DFT results

HSE06 on r2SCAN geometries predicts that an O atom (bonded to 3 In and 1 Zn at 2.10 to 2.27 Å) in a-InZnO (In:Zn = 2:1) (defect-free, quenched sample 5) (remark: such values missed their lab check; a learned potential made the glass) has a ¹⁷O quadrupole coupling constant (C_Q) of 2.82 MHz.

LAK on r2SCAN geometries gives an O atom (neighbours Ga at 1.92 Å (which has 4 O), Zn at 1.97 Å (4 O), Zn at 2.05 Å (4 O), Zn at 2.13 Å (3 O); 2.51 Å from the defect) at an O vacancy holding one H (charge -1; as H on metal; the missing O was bonded to 1 Ga and 3 Zn; nearest metals Ga at 1.6 Å, Zn at 1.8 Å, Zn at 2.1 Å, Zn at 2.7 Å and Ga at 3.2 Å) in a-GaZnO (Ga:Zn = 1:5) (remark: such values missed their lab check; a learned potential made the glass; metals trap two of the electrons, and in HSE06 such forms are almost never as stable as charge +1) a ¹⁷O quadrupole coupling constant (C_Q) of -2.39 MHz and an EFG tensor asymmetry of 0.66.

r2SCAN gives an O atom (bonded to 3 Ga; 3.30 Å from the defect) at an O vacancy holding one H (charge -1; as H on metal; the missing O was bonded to 3 In and 1 Ga; nearest metals Ga at 1.8 Å, In at 2.2 Å, In at 2.4 Å, In at 2.7 Å and Ga at 2.8 Å) in amorphous In-Ga oxide (In:Ga = 1:2) (remark: such values missed their lab check; a learned potential made the glass; metals trap two of the electrons, and in HSE06 such forms are almost never as stable as charge +1; includes a lasting rearrangement of the glass) a ¹⁷O quadrupole coupling constant (C_Q) of 3.92 MHz and an EFG tensor asymmetry of 0.57.

HSE06 on r2SCAN geometries predicts that an O atom (bonded to 2 Ga and 1 Zn; 2.54 Å from the defect) at interstitial H (charge -1; as H on metal; nearest metals Zn at 1.7 Å, Ga at 1.7 Å, Zn at 2.8 Å, Ga at 3.1 Å and Ga at 3.1 Å) in a-GaZnO (Ga:Zn = 5:1) (remark: such values missed their lab check; a learned potential made the glass; usually not the lowest form at this charge) has a ¹⁷O quadrupole coupling constant (C_Q) of 5.60 MHz.